* initially bare InP(110), after adsorbing 6.1 HCl per nm², 1.47 nm² cell: r2SCAN+rVV10 (remark: a rebuilt layer, which a real surface needn't reach; from a provisional projection) avg. ICOHP(In–P) before modification (intact back bonds, lifted surface In bound to 2 added Cl) -5.06 eV, bond-averaged ICOHP after modification between a lifted surface In bound to 2 added Cl and the P neighbours to which it is still back-bonded -4.20 eV
* isolated Ni⁰–Lu⁰ atom pair, most stable electronic state found, plus sign indicates excess positive charge on the Lu side: scalar-relativistic r2SCAN electric dipole moment μ(r = 0.3 Å) -0.67 D, electric dipole moment μ(r = 0.35 Å) 0.03 D, electric dipole moment μ(r = 0.4 Å) -0.50 D, electric dipole moment μ(r = 0.45 Å) 1.07 D, electric dipole moment μ(r = 0.5 Å) 0.83 D, electric dipole moment μ(r = 0.6 Å) 3.11 D
* alpha-aluminium oxide, O self-interstitial, total magnetization (μB): 2 for q = +2, 1 for q = +1: HISS (remark: the same atoms are lower as another defect; the spin is unsure; this method missed its lab check) (2+/+) CTL above the VBM 0.53 eV, (2+/+) CTL below the CBM 8.92 eV
* amorphous mixed oxide of indium, gallium and zinc in the atomic proportions 1:2:1, Ga atom (neighbours O at 1.82, 1.82, 1.85 and 1.86 Å; nearest metal In at 2.81 Å; 2.46 Å from the defect) at interstitial H (charge 0; as unbonded H; nearest metals Zn at 2.3 Å, Ga at 2.5 Å, Zn at 2.7 Å, Ga at 2.7 Å and In at 2.7 Å): HSE06 on r2SCAN geometries (remark: a learned potential made the glass; this method's Ga and In couplings were 30 to 70% too small in two measured radicals; the isotropic part lacks core polarization; this form is never the stable one in HSE06) isotropic average Tr(A)/3 of the ⁶⁹Ga hyperfine tensor -51.3 MHz, ⁶⁹Ga principal HFCC (smallest in magnitude) -49.4 MHz, ⁶⁹Ga hyperfine tensor eigenvalue of second-largest magnitude -51.1 MHz, principal ⁶⁹Ga hyperfine coupling constant of largest magnitude -53.4 MHz
* wurtzite gallium(III) nitride, Na-on-Ga substitution, charge +1, spin 3/2, about C3v symmetry, nucleus: N with 3 Ga at 1.90 to 1.91 Å and 1 Na at 2.22 Å, 3.55 Å from the atom with the most spin: PBEsol on HSE06 geometries a_iso(¹⁴N) 3.52 MHz, dipolar hyperfine coupling T of ¹⁴N (A∥ = A_iso + 2T) 4.03 MHz, e²Qq/h (¹⁴N) -0.15 MHz, Voronoi spin population of the atom 0.283 electrons
* amorphous In-Ga-Zn oxide (In:Ga:Zn = 1:1:2), In atom (neighbours O at 2.03, 2.05, 2.05 and 2.09 Å; nearest metal In at 3.27 Å; 2.46 Å from the defect) at an O vacancy (charge +2; the missing O was bonded to 2 In and 1 Ga; nearest metals In at 2.2 Å, Ga at 2.5 Å, In at 2.5 Å, Zn at 3.4 Å and In at 3.9 Å): HSE06 on r2SCAN geometries (remark: such values missed their lab check, which had only other elements; a learned potential made the glass; includes a lasting rearrangement of the glass) ¹¹⁵In quadrupole coupling C_Q (eQV_zz/h) 277 MHz, asymmetry parameter η of the electric field gradient tensor 0.52
* amorphous mixed oxide of indium, gallium and zinc in the atomic proportions 2:1:1, O atom (bonded to 2 In and 1 Ga; 3.63 Å from the defect) at an O vacancy holding one H (charge -1; as H on metal; the missing O was bonded to 1 In, 1 Ga and 1 Zn; nearest metals In at 2.2 Å, In at 2.6 Å, Ga at 3.3 Å, Zn at 3.6 Å and Ga at 3.8 Å): HSE06 on r2SCAN geometries (remark: such values missed their lab check; a learned potential made the glass; it may ionize in a larger cell; metals trap two of the electrons, and in HSE06 such forms are almost never as stable as charge +1; includes a lasting rearrangement of the glass) nuclear quadrupole coupling constant C_Q of ¹⁷O 4.53 MHz
* solution-phase reaction CH3C(O)OOH + Ge(GeH3)3(SiH2OH) → CH3COOH + Ge(GeH3)3(OSiH2OH) (solvent: water), non-ionized species at 1 mol·L⁻¹ in pure water, solvent not modeled explicitly: r2SCAN-D4/SMD//B3LYP-D4 (remark: checked against only a few measurements) free energy of reaction ΔGr (T = 25 °C) -424.9 kJ mol⁻¹
* non-crystalline SiBCN with 8 atom % H (represented by Si28B24N54C8H10), one Kr atom, site of lowest insertion energy in one supercell, nearest atom of the unperturbed glass 2.92 Å from its center, tightest contact Kr–H 2.93 Å, thermal motion neglected: r2SCAN+rVV10 (remark: the glass is a bond-switching model) largest harmonic wavenumber of the guest species with the host immobilized 30 cm-1, 2nd highest harmonic normal-mode frequency of the gas species with the glass network fixed 30 cm-1
* CHCNC/Ru(10-15) adsorption system: rev-vdW-DF2 (remark: this method missed its lab check) formation energy taking CH4(g), NH3(g) and H2(g) as reference states 3.78 eV
* amorphous InGaZnO4 generated with a cooling rate of 270 K/ps, In atom (neighbours O at 2.10, 2.11, 2.12 and 2.27 Å; nearest metal In at 2.92 Å; 1.49 Å from the defect) at an O vacancy (charge +1; the missing O was bonded to 3 In and 1 Ga; nearest metals In at 1.5 Å, In at 2.1 Å, In at 2.4 Å, Ga at 2.8 Å and In at 3.6 Å): r2SCAN (remark: a learned potential made the glass; this form is never the stable one in HSE06) integrated s spin density within the atom's PAW sphere 0.036 electrons, p component of the local spin magnetization in the PAW sphere 0.016 electrons, d-orbital spin population in the atom's PAW sphere 0.007 electrons
* ReAl12 (space group Im-3), r2SCAN structure: LAK ⟨vF⟩ 8.10 ×10⁵ m/s
* rock-salt TaN(111)–fcc Ir(111) boundary where TaN ends in a plane of N atoms, listed bottom to top, common cell with 3:4 surface unit cells, peak strain 0.5%, successive crystals' close-packed directions rotated 30°: r2SCAN (remark: an idealized interface) net Bader charge on the lower TaN per unit interface area -2.1 e/nm², top Ir net Bader charge per unit interface area 2.1 e/nm²
* W(110) (clean surface), reaction Mo(C6H6)2 → C12H11Mo* + H* (by C-H scission) at a full inhibitor layer of aniline (bound by aniline → C6H6N* + ½ H2; 2.0 per nm²), 1.48 nm² periodic slab, gas held at 10 Pa: transition-state theory on optB88-vdW//r2SCAN+rVV10 (remark: not checked against measurements; a spectator ligand has slipped on or left its metal; a structure isn't fully relaxed; an unconfirmed saddle; other bonds change too; with estimated vibrations) log10 of the fraction of impinging molecules that react at 250 °C -8.0
* amorphous mixed oxide of indium, gallium and zinc in the atomic proportions 3:1:2, O atom (neighbours Ga at 1.88 Å (which has 4 O), Zn at 1.94 Å (4 O), Ga at 2.07 Å (5 O)), pristine structure from quench run 4, 1 eV line broadening, absolute energy scale set by the measured peak of ZnO: r2SCAN with half a core hole (remark: not checked against measurements; a learned potential made the glass) O K-edge XANES peak height (absolute cross section, peak 1 of 3) 1.25 Mb, cross section at the 2nd of 3 maxima in the O K-edge NEXAFS 1.00 Mb, σ_peak (O K-edge XAS, peak 3 of 3) 0.52 Mb
* GaAs(110) clean surface, reaction In (adatom) + Ga (top layer) → In (top layer) + Ga (adatom) (an adatom's exchange into the top layer), 1.35 nm² supercell: RPBE//r2SCAN+rVV10 (remark: not checked against measurements) energy of reaction 0.55 eV
* cubic indium sesquioxide, defect pair of a Ge-on-In substitution and a N-on-O substitution, charge +3, spin 1/2, on the In site with 6 O at a mean 2.19 Å, about C1 symmetry, nucleus: O with 1 N at 1.35 Å and 2 In at 2.30 to 2.33 Å, 1.35 Å from the atom with the most spin: DD-PBE0 on HSE06 geometries isotropic ¹⁷O hyperfine constant A_iso -22.2 MHz, axial component of the ¹⁷O hyperfine tensor, (A∥ − A_iso)/2 -40.0 MHz, ¹⁷O NQCC -11.4 MHz, Voronoi spin population of the atom 0.222 electrons
* gas-phase reaction ScCl3(thf) → ScCl3 + THF, thf: tetrahydrofuran: a collision-limit estimate on CCSD(T)//PBE0-D3(BJ) (remark: not checked against measurements) upper-limit estimate of log10(k∞ / s⁻¹) at T = 200 °C -1.2, upper-limit estimate of log10(k∞ / s⁻¹) at T = 300 °C 2.2, upper-limit estimate of log10(k∞ / s⁻¹) at T = 400 °C 4.5
* Si(111) with 100% of its topmost atoms present as Si–H (one H each), band of the umbrella of CH3 bonded to N (mixed with the antisymmetric deformation of CH3 bonded to N; 3 modes per cell) at the reacting site after the step Si-H* + Hf(NEtMe)4 → Si-Hf(NEtMe)3* + HNEtMe, 1.2 nm² surface cell: r2SCAN+rVV10 (remark: not checked against measurements; this method's intensities are noisy on Si and Ge, and weak ones by twofold or more; the product may have lower forms) per-cell infrared absorption intensity for light polarized normal to the surface 0.4 km/mol
* hcp magnesium metal: r2SCAN a-axis lattice constant 3.180 angstrom, c-axis lattice parameter 5.156 angstrom; vs measured: a = 3.21, c = 5.21 Å (hcp, 298 K)
* O vacancy near the amorphous Al2O3/amorphous SiO2 interface, z = 5.4 Å into a-Al2O3 (z = 0 at interface 2), bonding neighbors: 2 Al: HSE06 (remark: one site in one model; a nearby site is lower; a lower state of another sort isn't counted; includes a wider rearrangement of the stack; not converged with the cell's size; a lower structure may be missing; this method missed its lab check) thermodynamic transition level ε(+2/0) relative to the valence band maximum of amorphous Al2O3 4.26 eV, depth of the (+2/0) defect level below the conduction band edge of amorphous Al2O3 1.18 eV, thermodynamic transition level ε(+2/0) relative to the valence band maximum of amorphous SiO2 4.75 eV, depth of the (+2/0) defect level below the conduction band edge of amorphous SiO2 2.72 eV
* hydroxylated α-cristobalite SiO2(101) with 4.9 single silanols per nm², reaction O-Hf(C5H5)(NMe2)2* + O3 → O-Hf(NMe2)2(C5H5O3)* (oxidant's insertion; following O-H* + HfCp(NMe2)3 → O-Hf(C5H5)(NMe2)2* + HNMe2; the grafted Hf is bonded to one O of the surface), 1.63 nm² supercell: transition-state theory on RPBE//r2SCAN+rVV10 (remark: not checked against measurements; a lower path may exist; a spin crossing wasn't calculated; one determinant describes ozone poorly) log10 of the reaction rate per free site in s⁻¹ from the gas at 1 Torr and 100 °C -5.5, log10 of the reaction rate per free site in s⁻¹ from the gas at 1 Torr and 200 °C -4.1, log10 of the reaction rate per free site in s⁻¹ from the gas at 1 Torr and 300 °C -3.2, log10 of the reaction rate per free site in s⁻¹ from the gas at 1 Torr and 400 °C -2.5
* a-Si3N4 surface bearing 4.3 NH2 groups and 4.3 NH groups per nm², (cyclopentadienyl)tris(dimethylamido)hafnium adsorbed on a full inhibitor layer of 2,2,6,6-tetramethyl-3,5-heptanedione (enol) (bound by Hthd + NH2* → C11H19O2* + NH3; 1.7 per nm²), 1.16 nm² periodic slab, gas held at 10 Pa: transition-state theory on HSE06-D3(BJ)//r2SCAN+rVV10 (remark: not checked against measurements; one patch of a glass that a learned potential made; the slab has a lower form; with estimated vibrations) log10 of the equilibrium site occupancy (fraction of sites) by the intact molecule at 250 °C, neglecting reactions -8.9
* the bcc Mo(110) / D022 Al3Hf(112) junction, listed from the bottom up, matched at 12:3 surface cells, strained by up to 0.8%, close-packed rows parallel: r2SCAN (remark: an idealized interface) interface interlayer spacing, Mo below, Al3Hf above 2.27 angstrom, nearest-neighbor Mo-Al separation between the lower Mo and the upper Al3Hf 2.62 angstrom, nearest-neighbor Mo-Hf separation between the lower Mo and the upper Al3Hf 2.74 angstrom